Calculated properties

When wurtzite GaN with 66.7% Sc on the cation sublattice (fully relaxed, one Sc32Ga16N48 SQS, uniform switching through the layered hexagonal (P6_3/mmc) structure) is calculated with HSE06 on r2SCAN+rVV10 geometries, the theoretical E_gap (at the transition state) is 2.25 eV.
When anatase TiO2 co-doped with 1 Nd substituting for Ti and 1 interstitial H per 8 formula units (most stable configuration found, fully relaxed cell, P1 symmetry) is calculated with HSE06 on r2SCAN+rVV10 geometries (remark: not checked against measurements; 4f levels left out), the theoretical E_gap is 4.01 eV.
We ran HSE06 on r2SCAN+rVV10 geometries on magnesium-doped ZrO2 in the polar Pca2_1 phase, Mg on 3.12% of cation sites with compensating V_O on 1.56% of O sites (film orientation (001), biaxial strain 0%, one Zr31MgO63 SQS, switching path: uniform, via tetragonal) and found that its theoretical E_gap (at the transition state) is 5.49 eV.
We ran HSE06 on r2SCAN+rVV10 geometries on scandium-doped AlN, hexagonal BN-like polymorph with planarity enforced, 33.3% cation-site doping (epitaxially strained to the (0001) plane of the wurtzite phase at -2% biaxial strain, single Al32Sc16N48 SQS) (remark: this method missed its lab check) and found that its theoretical E_gap (counting any defect levels) is 2.53 eV.
When beryllium- and titanium-codoped wurtzite AlN, with 12.5% and 12.5% of cation sites occupied, respectively (fully relaxed Al36Be6Ti6N48 supercell, one special quasi-random structure) is calculated with DFT (LDA) (remark: the same calculation in HSE06 missed its lab check), the theoretical E_gap (counting any defect levels) is 1.71 eV.
When lutetium-doped AlN, hexagonal BN-like polymorph with planarity enforced, 8.33% cation-site doping (epitaxially strained to the (0001) plane of the wurtzite phase at 0% biaxial strain, single Al44Lu4N48 SQS) is calculated with HSE06 on r2SCAN+rVV10 geometries (remark: this method missed its lab check), the theoretical E_gap (counting any defect levels) is 4.04 eV.
When the rutile phase of TiO2 (epitaxial (101) film fully strained on RuO2, P21/c phase) is calculated with DFT (LDA) (remark: not checked against measurements), the theoretical E_gap is 1.86 eV.
When polar orthorhombic (Pca21) HfO2 with Y on 6.25% of the cation sites and compensating vacancies on 1.56% of the O sites ((111) film at +1% biaxial strain, one quasi-random Hf30Y2O63 cell) is calculated with DFT (r2SCAN) (remark: not checked against measurements), the theoretical E_gap (counting any defect levels) is 3.95 eV.
When scandium-doped Hf0.5Zr0.5O2 in the polar Pca2_1 phase, Sc on 6.25% of cation sites with compensating V_O on 1.56% of O sites (fully relaxed Hf15Zr15Sc2O63 supercell, one special quasi-random structure) is calculated with HSE06 on r2SCAN+rVV10 geometries (remark: not checked against measurements), the theoretical E_gap (counting any defect levels) is 5.02 eV.
We ran HSE06 on r2SCAN+rVV10 geometries on tetragonal (P42/nmc) Hf0.5Zr0.5O2 with La on 6.25% of the cation sites and Ta on 6.25% of the cation sites (clamped to the polar phase's (001) plane at -2% biaxial strain, in its own lowest orientation, one quasi-random Hf14Zr14La2Ta2O64 cell) (remark: not checked against measurements) and found that its theoretical E_gap (counting any defect levels) is 5.45 eV.
When HfO2 (Pca2₁) doped with Ce at 6.25% of the cation sublattice ((111) film, -3% biaxial strain, one Hf30Ce2O64 SQS) is calculated with r2SCAN+rVV10 (remark: not checked against measurements), the theoretical E_gap (counting any defect levels) is 2.52 eV.
We ran HSE06 on r2SCAN+rVV10 geometries on barium-doped ZrO2 in the polar Pca2_1 phase, Ba on 3.12% of cation sites with compensating V_O on 1.56% of O sites ((111)-oriented film at -1% epitaxial strain, biaxial, one Zr31BaO63 special quasirandom structure, uniform switching through the Pbcm phase, oxygen ions passing through the cation planes) and found that its theoretical E_gap (at the transition state) is 5.00 eV.
We ran hybrid DFT (HSE06) on the tetragonal (P42/nmc) phase of HfO2 with cation-site Sc on 6.25% of cation sites and anion-site F on 3.12% of anion sites (fully relaxed Hf30Sc2O62F2 supercell, one special quasi-random structure) (remark: not checked against measurements) and found that its theoretical E_gap (counting any defect levels) is 6.37 eV.
When magnesium- and hafnium-codoped wurtzite AlN, with 16.7% and 16.7% of cation sites occupied, respectively (fully relaxed Al32Mg8Hf8N48 supercell, one special quasi-random structure) is calculated with HSE06 on r2SCAN+rVV10 geometries (remark: this method missed its lab check), the theoretical E_gap (counting any defect levels) is 3.47 eV.
We ran r2SCAN+rVV10 on layered perovskite Sr3Ti2O7 (Ruddlesden-Popper type) with Ba occupying 4 of the Sr sites in every 2 formula units (lowest arrangement found, stress-free, space group Fmm2) (remark: not checked against measurements) and found that its theoretical E_gap is 2.50 eV.
We ran HSE06 on r2SCAN+rVV10 geometries on an antiparallel bilayer of InSe in AbbA CbbC stacking (stacking sequence read from the bottom up, capital letters denote anions) (remark: not checked against measurements) and found that its theoretical E_gap is 1.85 eV.
We ran hybrid DFT (HSE06) on Pca2_1 ZrO2:Y with 6.25% Y on the cation sublattice and 1.56% compensating plus 1.56% uncompensated V_O on the O sublattice (fully relaxed Zr30Y2O62 supercell, one special quasi-random structure) (remark: not checked against measurements) and found that its theoretical E_gap (counting any defect levels) is 2.18 eV.
We ran HSE06 on r2SCAN+rVV10 geometries on Pbca ZrO2 doped with 6.25% Y on the cation sublattice, with 1.56% charge-compensating plus 3.12% uncompensated vacancies on the O sublattice (fully relaxed Zr30Y2O61 supercell, one special quasi-random structure) (remark: not checked against measurements) and found that its theoretical E_gap (counting any defect levels) is 1.85 eV.
When magnesium-doped HfO2 in the polar Pca2_1 phase, Mg on 3.12% of cation sites with compensating V_O on 1.56% of O sites (film orientation (111), biaxial strain -1%, one Hf31MgO63 SQS, switching path: uniform, via tetragonal) is calculated with HSE06 on r2SCAN+rVV10 geometries, the theoretical E_gap (at the transition state) is 5.85 eV.
When Be-doped rock-salt MgO (6 Be replacing Mg in 16 formula units) (most stable configuration found, fully relaxed cell, P1 symmetry) is calculated with DD-PBE0 on r2SCAN+rVV10 geometries (remark: not checked against measurements; the rock-salt cell is probably only metastable; the rock-salt cell is far from its ideal form), the theoretical E_gap is 7.09 eV.
We ran HSE06 on r2SCAN+rVV10 geometries on rutile TiO2 with 4 Al for Ti and 2 O vacancies in 16 formula units (lowest arrangement found, stress-free, space group C2/m) (remark: not checked against measurements) and found that its theoretical E_gap is 3.96 eV.
When polar orthorhombic (Pca21) ZrO2 (clamped to the polar phase's (001) plane at 0% biaxial strain, in its own lowest orientation) is calculated with HSE06 on r2SCAN+rVV10 geometries (remark: not checked against measurements), the theoretical E_gap is 5.52 eV.
When GaN in the flat-layer P6_3/mmc-type hexagonal structure (planarity imposed), with Mg on 4.17% and Si on 4.17% of cation sites (fully relaxed Ga44Mg2Si2N48 supercell, one special quasi-random structure) is calculated with DFT (LDA) (remark: the same calculation in HSE06 missed its lab check), the theoretical E_gap (counting any defect levels) is 1.71 eV.
When AlN in the flat-layer P6_3/mmc-type hexagonal structure (planarity imposed), with Zn on 8.33% and Si on 8.33% of cation sites (epitaxially strained to the (0001) plane of the wurtzite phase at +2% biaxial strain, single Al40Zn4Si4N48 SQS) is calculated with DFT-PBEsol (remark: the same calculation in HSE06 missed its lab check), the theoretical E_gap (counting any defect levels) is 3.04 eV.
We ran HSE06 on r2SCAN+rVV10 geometries on calcium- and titanium-codoped wurtzite AlN, with 16.7% and 16.7% of cation sites occupied, respectively ((0001) film, +3% biaxial strain, one Al32Ca8Ti8N48 SQS) (remark: this method missed its lab check) and found that its theoretical E_gap (counting any defect levels) is 2.49 eV.
We ran HSE06 on r2SCAN+rVV10 geometries on HfO2 (Pca2₁) (pinned to the (101) surface mesh of the polar phase at +2% biaxial strain, own lowest-energy film orientation) (remark: not checked against measurements) and found that its theoretical E_gap is 6.07 eV.
When 2D GeS (monolayer, SnS prototype) (-2% zigzag strain, transverse lattice parameter fixed, optimized from a polar starting geometry) is calculated with HSE06 on r2SCAN+rVV10 geometries (remark: not checked against measurements), the theoretical E_gap is 2.33 eV.
When wz-AlN with Si and compensating vacancies on 6.25% and 2.08% of the cation lattice sites, respectively ((0001) film, -3% biaxial strain, one Al44Si3N48 SQS) is calculated with HSE06 on r2SCAN+rVV10 geometries (remark: this method missed its lab check), the theoretical E_gap (counting any defect levels) is 4.16 eV.
When polar orthorhombic (Pca21) HfO2 with Ca on 3.12% of the cation sites and compensating vacancies on 1.56% of the O sites ((001) film at -3% biaxial strain, one quasi-random Hf31CaO63 cell) is calculated with HSE06 on r2SCAN+rVV10 geometries (remark: not checked against measurements), the theoretical E_gap (counting any defect levels) is 5.23 eV.
When the tetragonal (P42/nmc) phase of Hf0.5Zr0.5O2 doped with La on 6.25% of cation sites, with 1.56% of the O sites vacant for charge compensation (-2% biaxial strain relative to the polar phase's (111) plane, lowest-energy orientation for this phase, one Hf15Zr15La2O63 SQS cell) is calculated with HSE06 on r2SCAN+rVV10 geometries (remark: not checked against measurements; the tetragonal cell is distorted, and is tetragonal only on average), the theoretical E_gap (counting any defect levels) is 5.66 eV.
When Gd-doped m-Hf0.5Zr0.5O2 (P21/c), 6.25 cat% Gd, with 1.56% compensating O vacancies (+3% biaxial strain relative to the polar phase's (111) plane, lowest-energy orientation for this phase, one Hf15Zr15Gd2O63 SQS cell) is calculated with r2SCAN+rVV10 (remark: not checked against measurements; 4f levels left out), the theoretical E_gap (counting any defect levels) is 4.22 eV.
When polar orthorhombic (Pca21) ZrO2 with Y on 6.25% of the cation sites and Ta on 6.25% of the cation sites (stress-free, one quasi-random Zr28Y2Ta2O64 cell) is calculated with hybrid DFT (HSE06) (remark: not checked against measurements), the theoretical E_gap (counting any defect levels) is 5.32 eV.